DFT results

Ca2MgS3 (Immm) by r²SCAN+D3(BJ) => formation energy per atom -2.24 eV per atom
Sc4TiAs5 (I4/m) by DFT-r2SCAN => formation energy per atom -1.48 eV per atom
Sb4SeSTe4 (Pm) by PET-OMat-S+D3(BJ) (machine-learned potential) => formation energy per atom -0.17 eV per atom
MgNi2Te3 (P6322) by MACE-MPA-0 (machine-learned potential) => formation energy per atom -0.25 eV per atom